{"compound": "MgSeTe4Zn4", "space_group": "Imm2, No. 44", "method": "PBEsol+U", "electron effective mass m* [mₑ]": 0.11}
{"compound": "Cd4S2SnTe3", "space_group": "R3m, No. 160", "method": "DFT (PBEsol)", "remark": "doubtful: the gap is so narrow that the bands may be inverted", "electron effective mass m* [mₑ]": 0.13}